Simulation summary

compound & symmetry & system & method & remark & result \\
\hline
hexagonal La2O3 & P-3m1 & N on O's site next to N on O's site, charge -1, spin 1/2, on the O site with 6 La at a mean 2.73 Å and the O site with 4 La at a mean 2.39 Å, about Cs symmetry, nucleus: N with 6 La at 2.73 to 2.79 Å, 1 O at 3.07 Å and 1 N at 3.12 Å, part of the defect and with the most spin & hybrid DFT (HSE06) & this charge is never the stable one & net p spin on the atom (in its PAW sphere) 0.512 electrons \\
otherwise H-covered Si(110) & - & band of the bend of SiH bonded to three Si (4 modes per cell) beside the reacting site before the step SiH2Cl2(g) → SiH2Cl* + Cl* (at two bonded surface atoms (bare Si and bare Si)), 1.3 nm² cell & r2SCAN+rVV10 & not checked against measurements & infrared intensity (per cell, field normal to the surface) 2.3 km/mol \\
hydroxylated α-Al2O3(0001), with 15.3 bridging OH per nm² & - & band of the symmetric Al-O stretch of OH bonded to two Al and Hf (mixed with the symmetric Hf-O stretch of OH bonded to Hf; one mode per cell) at the reacting site before the step O-H* + O-Hf(OH)3* → (O)2Hf(OH)2* + H2O (earlier: HfCl4 binds at O-H and loses Cl as HCl, then H2O replaces the grafted group's Cl with OH, releasing HCl (three times)), 1.4 nm² cell & rev-vdW-DF2 & such values missed their lab check in r2SCAN+rVV10; less sure, as it couples to atoms that were held & harmonic wavenumber 606 cm-1 \\
clean Ge(111)-2×2 with adatoms & - & reaction Si3H8(g) → Si3H7* + H* (dissociative adsorption; Si3H7 goes to the Ge rest atom and H to the Ge adatom) at an adatom and the nearest rest atom (bare Ge and bare Ge), 1.66 nm² cell & r2SCAN+rVV10 & not checked against measurements & adsorption energy before reaction (negative if bound) -0.46 eV; reaction energy (from the separated reactants to the product) -1.21 eV \\
amorphous oxide of In and Ga in the atomic ratio 1:2 & - & O atom (bonded to 1 In and 2 Ga; 2.67 Å from the defect) at an O vacancy with one H 2.3 Å away (charge -1; as H on metal; the missing O was bonded to 1 In and 3 Ga; the metals nearest to the vacant site are Ga at 1.6 Å, Ga at 1.7 Å, Ga at 2.3 Å, In at 2.7 Å and Ga at 3.3 Å) & DFT (r2SCAN) & such values missed their lab check; a learned potential made the glass; metals trap two of the electrons, and in HSE06 such forms are almost never as stable as charge +1; the sign means little, as η is near 1 & quadrupole coupling C_Q of ¹⁷O -4.85 MHz; field-gradient asymmetry η 0.91 \\
wurtzite AlN & P63mc & B on Al's site next to Ca on Al's site, charge 0, spin 1/2, about Cs symmetry, nucleus: Al with 4 N at 1.88 to 1.90 Å, 4.59 Å from the atom with the most spin, mean of 2 alike & DD-PBE0 on HSE06 geometries & the isotropic part lacks core polarization & isotropic ²⁷Al hyperfine coupling a 3.37 MHz; axial ²⁷Al hyperfine coupling b (A∥ = a + 2b) 1.16 MHz \\
the gas-phase ligand exchange Ti(N(CH3)2)3Cp + Al(CH3)3 → Ti(N(CH3)2)2(CH3)Cp + Al(N(CH3)2)(CH3)2 & - & - & r2SCAN-D4//ωB97X-D3(BJ) & not checked against measurements; the saddle lies below the separated products & activation enthalpy at 298 K (from separated reactants, singlet path) -4.6 kJ/mol \\
Zr$_2$Al$_2$O$_7$ in non-crystalline form & - & one Ne atom, at one cell's bottleneck, in a ring of 4 Al, 1 Zr and 5 O atoms, centred 1.46 Å from the nearest atom of the undisturbed glass, closest contact Ne to O 2.18 Å & r2SCAN+rVV10 & a learned potential made the glass; bonds of the glass change & length of the hop over the barrier 4.5 Å; largest net move of an atom of the glass in the hop over the barrier 0.3 Å; barrier of that single hop from its shallower side (at coarser settings) 0.92 eV; barrier of that single hop from its deeper side (at coarser settings) 1.36 eV \\
indium-doped wurtzite Zn$_{0.67}$Mg$_{0.33}$O (4.17% of the cation sites) with 2.08% compensating cation vacancies & - & zero external stress, single Zn$_{29}$Mg$_{16}$In$_2$O$_{48}$ SQS cell, lowest-lying free (unconstrained) switching path found, 48-f.u. cell & HSE06 on r2SCAN+rVV10 geometries & - & theoretical band gap (at the transition state) 3.16 eV \\
initial complex formed between Rh(CH$_2$CHCH$_2$)(CO) and CH$_3$OH in the gas phase before the oxidative-addition step that yields RhH(CH$_2$CHCH$_2$)(CH$_3$O)(CO) & - & multiplicity = 1 & ωB97M-V//ωB97X-D3(BJ) & not checked against measurements & enthalpy at 298 K relative to the separated reactants -76.0 kJ/mol \\
Al atom replacing Ni at the coincident-lattice interface between orthorhombic Pnma NiSi(010) and TaN(0001) of WC structure type with Ta termination & - & solute coverage 1 atom per 1.42 nm², 5:19 coincidence cell, 7.4° rotation, TaN strained 3.5% and -3% & DFT (r2SCAN) & this method missed its lab check; an idealized interface, with no sites tried inside the TaN; the host has moments that may be an artifact; the conductor would break within itself first & Rice-Wang change in the work of separation per solute atom (negative if embrittling) (solute on the TaN fracture surface) 0.29 eV; change in the work of separation per area (solute on the TaN fracture surface) 0.03 J/m² \\
N2H4 adsorbed on Ru(10-15) precovered with 1.2 dmbd per nm² & - & 1.69 nm² cell, dmbd: 2,3-dimethylbutadiene & RPBE//rev-vdW-DF2 & the same calculation in rev-vdW-DF2 missed its lab check on clean surfaces; the clean surface's cell may differ in width & change in adsorption energy from the clean surface (positive if weaker) 0.21 eV \\
RhAl (rhodium aluminide) & No. 221 & vanadium diffusing by the vacancy mechanism, substituting for Al, as a complex with a vacant Al site & DFT (r2SCAN) & - & Bader charge of V (in the lowest state) 1.13 e; magnetic moment of V (in the lowest state) 1.80 μB; relaxation volume (in the lowest state) -4.1 Å³; shortest V-Rh distance (in the lowest state) 2.58 Å; shortest V-Al distance (in the lowest state) 2.94 Å \\
β-Si$_3$N$_4$(0001) with NH$_2$ and NH coverages of 6.0 and 6.0 nm⁻² & - & band of the antisymmetric N-H stretch of NH2 bonded to Si (one mode per cell) at the reacting site after the step N-H* + Hf(NEtMe)4 → N-Hf(NEtMe)3* + HNEtMe, cell area 1.5 nm² & DFT-PBEsol & the product may have lower forms & mean length of the stretching bonds 1.024 Å \\
amorphous In-Zn oxide (In:Zn = 1:5) & - & In atom (bonded to 6 O at 2.07 to 2.42 Å), defect-free, quenched sample 5 & LAK on r2SCAN geometries & such values missed their lab check, which had only other elements; a learned potential made the glass & quadrupole coupling C_Q of ¹¹⁵In -294 MHz \\
bixbyite yttrium(III) oxide & - & N-for-O substitution next to a Si-for-Y substitution ($\mathrm{N_{O}}$–$\mathrm{Si_{Y}}$), charge 0, on the Y site with 6 O at 2.25 to 2.33 Å, atom: Si with 3 O at 1.72 to 1.73 Å and 1 N at 1.74 Å, part of the defect & PBEsol ΔSCF on r2SCAN geometries & such values missed their lab check; the frozen core may make Si's shifts 10 to 20% too large & core-level Si 2p binding-energy shift (relative to Si on Y's site at charge +1) -0.90 eV \\